| crystal | case | method | remark | log10 k<sub>r</sub> (s⁻¹, ZPE-corrected, T = 125 °C) | log10 k<sub>r</sub> (s⁻¹, ZPE-corrected, T = 400 °C) |
|---|---|---|---|---|---|
| an O vacancy near the interface of SiO2 on the polar faces of 4H-SiC | 3.1 Å into the amorphous SiO2 from interface 1, the Si face, (0001), of 4H-SiC against SiO2, total charge 0, reaction: Si-Si + a free H atom → Si• + H-Si, or a bridge of H | LC-ωPBE + transition-state theory with a kT/h prefactor | one path at one site in one model; not checked against measurements | -15.8 | -3.8 |